Simulation summary

compound  symmetry  method  spin splitting of the valence band [meV]  spin-splitting parameter α of the valence band [eV Å]  spin-orbit-induced spin splitting in the conduction band [meV]
Li2CaSiSe4  I-42m, #121  r²SCAN + spin-orbit coupling  0.00  0.07  0.00